monoclinic Ba$_2$HfS$_8$SnSr$_2$ [Pm, #6] was studied in MACE-MPA-0+D3(BJ) (machine-learned potential) (remark: doubtful: the cell and its end members may not have kept one structure), where its energy of mixing from BaSrSnS4 and BaSrHfS4 in the P21/m structure equals 2.361 meV/atom.